First-principles data

At the DFT (r2SCAN) level, CaHg2Al2 (I4/mmm, no. 139) (spin-unpolarized) shows a ρ of 7.45 g/cm3, an E_coh of 2.36 eV atom⁻¹ and a density of states at the Fermi energy of 0.34 per eV per atom.